First-principles data

According to transition-state theory on r2SCAN+rVV10 (no better than guessing on published processes), the initial uptake of MoCl5 after the inhibitor (dimethylamino)trimethylsilane (100 Pa; a full layer wherever it stays) on bare Cu(111) surface relative to amorphous SiO2 with 4.1 OH nm⁻² (precursor partial pressure 10 Pa) (remark: this method missed its lab check on sticking probabilities; first steps on ideal surfaces, not a film's selectivity; one patch of a glass that a learned potential made; the slab has a lower form; this approach missed its lab check on selectivity) has a log10 of the uptake rate on Cu(111) over that on SiO2 (250 °C) of 16.2.